PbSiPAs [R3m], at 8 GPa; LDA; average Fermi velocity 10.80 10⁵ m/s
AuGaSeTe [P4/mmm]; optB88-vdW; average Fermi velocity 7.078 10⁵ m/s
ZrAl<sub>2</sub>Sn [Pmm2]; PBE (remark: doubtful); average Fermi velocity 4.814 10⁵ m/s
LiIr [P-6m2], +4.5% shear strain between [0001] and [11-20]; LDA (VWN) (remark: doubtful); average Fermi velocity 5.080 10⁵ m/s